Simulation summary

[r2SCAN+rVV10] lone gold atom on a free-standing one-layer h-BN membrane with a 21.8° pentagon/heptagon tilt grain boundary of the B-B bonded type, transition-state structure for through-plane migration across the sheet: sheet deformation energy = 9.74 eV
[DFT-r2SCAN] 2H-AlN, vacant N site (VN), total magnetic moment 1 μB for q = 0 and 0 μB for q = -1 (remark: the spin is unsure; a lower electronic state was found; such barriers missed their lab check, and real ones can be far lower): classical electron-capture energy barrier from the crossing of the configuration-coordinate curves, initial charge 0 = 0.01 eV, nonradiative electron capture barrier in the Marcus approximation, charge state 0 before capture = 0.01 eV
[DFT-PBEsol] hydroxylated m-HfO2(-111) surface (OH coverage: 2.3 nm⁻² terminal, 2.3 nm⁻² bridging), band of the bend of OH bonded to two Hf (the highest in wavenumber of 5 such; one mode per cell) at the reacting site after the step O-H* + HfBr4 → O-HfBr3* + HBr, simulation cell of 1.3 nm² (remark: not checked against measurements; the product may have lower forms): integrated IR absorption intensity per cell, polarised along the surface normal = 0.2 km/mol
[ωB97M-V//ωB97X-D3(BJ)] gaseous Fe(acac), name: (acetylacetonato)iron (remark: a ground state's spin is unsure): iron 4s content of the orbital vacated by vertical electron removal = 75 %, oxygen 2s content of the orbital vacated by vertical electron removal = 4 %, oxygen 2p content of the orbital vacated by vertical electron removal = 4 %, weight of the vertical-ionisation hole orbital outside the span of the occupied free-atom shells = 15 %, r_rms (ionized orbital, vertical ionization) = 1.7 Å